Q: What does r2SCAN give for hydrogen interstitial in a-InGaZnO$_4$ (N = 168 atoms, sample 5, E$_F$ − E$_{CBM}$ = 0, with respect to ½H$_2$) (remark: a learned potential made the glass; the activation energy is too high, to judge by measurements)?
A: The formation energy of the most stable site plus percolation barrier for migration, charge +1 is 0.08 eV.